{"formula": "(110) MgNb2Ir3 surface", "sg": "P4/mmm, #123", "case": "6.2 Å film", "xc": "DFT-PBEsol", "E_vac − EF [eV]": 4.48}
{"formula": "Ta2MoRh9", "sg": "P4/mmm, #123", "case": "neutral antisite molybdenum on the tantalum sublattice, 48-atom cell, from the pure elements", "xc": "SevenNet-l3i5 (machine-learned potential)", "energy of formation [eV]": 1.92}
{"formula": "Hf2CoNi6", "sg": "C2/m", "xc": "PET-OMat-S (machine-learned potential)", "compression modulus [GPa]": 189}
{"formula": "(11-20) PbRuTeO6 surface", "sg": "P312, #149", "case": "5.3 Å film", "xc": "HLE16", "largest local spin magnetic moment μ_spin [μ_B]": 0.000}
{"formula": "YInSe2", "sg": "R-3m, #166", "case": "tin-for-yttrium substitution, 1 in 7", "xc": "DFT-PBEsol", "substitutional energy [eV]": 3.79}
{"formula": "HfZr5Ru4", "sg": "P4/mmm", "case": "(110) surface, 6.9 Å film", "xc": "DFT-HSE06", "D(E) averaged from about 0.2 eV below to about 0.2 eV above EF [states/eV per atom]": 0.645}
{"formula": "Sr3TaNbO8", "sg": "R3m, #160", "xc": "MS2", "remark": "doubtful: the cell and its end members may not have kept one structure", "energy relative to the composition-weighted average of Sr3Ta2O8 and Sr3Nb2O8 in their R-3m forms [meV per atom]": 0.089}
{"formula": "(100) AgAuCuSn surface", "sg": "P2_1/m, #11", "case": "10.2 Å film", "xc": "r²SCAN+SOC", "E_vac − EF [eV]": 4.44}
{"formula": "(101) Mn3Co7 surface", "sg": "P4/mmm, #123", "case": "7.2 Å film", "xc": "PET-OMat-S (machine-learned potential)", "remark": "not the ground state", "surface energy σ [J/m2]": 2.64}
{"formula": "Li2CaI4", "sg": "C2/m", "xc": "DFT-r2SCAN", "me* [m₀]": 0.82}
{"formula": "(100) ordered AlP0.4Sb0.6 surface", "sg": "Imm2, #44", "case": "6.2 Å film", "xc": "DFT-PBEsol", "surface energy σ [J/m2]": 0.74}
{"formula": "Sr5Pb3O8", "sg": "Imm2, #44", "xc": "r²SCAN+rVV10", "density ρ [g/cm^3]": 7.106, "mean nearest-neighbor separation [angstrom]": 2.446, "unit-cell edge length a [angstrom]": 7.441, "unit-cell parameter b [angstrom]": 10.26, "lattice parameter c [angstrom]": 7.275, "average distance from Pb to its 4 nearest neighbors [angstrom]": 2.467}